At the rVV10 level, W<sub>2</sub>Co<sub>3</sub>Ir [R-3m, no. 166] (remark: doubtful: the result may owe much to the strain of another method's geometry) shows a magnetic moment of 0.3 μB per atom.